First-principles data

formula; space group; system; functional; remark; formation energy ΔEf with the Fermi level at the center of the bandgap [eV]
Mg4ZnSe5; R3m, no. 160; Mg self-interstitial (Mg_i), defect formation energy minimized over growth conditions; r²SCAN+rVV10 with HSE06 band edges; further charges may be stable; 1.24
PZT 20/80; Cmm2, no. 35; Ti-site vacancy (V_Ti), Wyckoff 4e, fractional coordinates (0, 0.3, 0.45), defect formation energy minimized over allowed chemical potentials; r²SCAN with HSE06 band edges; further charges may be stable; 0.68
Na2Cu2ZrS4; C2/m, no. 12; Nb replacing Zr (Nb_Zr), defect formation energy minimized over growth conditions; r²SCAN with HSE06 band edges; -; 0.65
orthorhombic distrontium silicide; -; Na replacing Sr (Na_Sr), 4c site at fractional coordinates (0.15, 0.25, 0.58), growth optimized for forming this defect; r²SCAN with HSE06 band edges; -; 0.59
CdIn2GeAs4; I-42m, no. 121; vanadium replacing In, defect formation energy minimized over growth conditions; r²SCAN+rVV10 with HSE06 band edges; -; 1.03
rhombohedral aluminium carbide; -; C-site vacancy (V_C), 6c site at fractional coordinates (0, 0, 0.22), growth optimized for forming this defect; r²SCAN with HSE06 band edges; further charges may be stable; 1.65
Cd4TeSe3; P-43m; Se on Cd's site, in the growth that favours it most; r²SCAN+rVV10 with HSE06 band edges; further charges may be stable; 2.08
C6H2PO2F5; P21, no. 4; S replacing F (S_F), Wyckoff position 2a at (0.22, 0.74, 0.64), chemical potentials most favourable to the defect; r²SCAN+rVV10 with HSE06 band edges; -; 0.29